Calculations on In5As3SO2 [Pmm2] (+0.8% strain applied along the [100] axis) with DFT-r2SCAN yield a mean atomic volume of 26 Å³ per atom.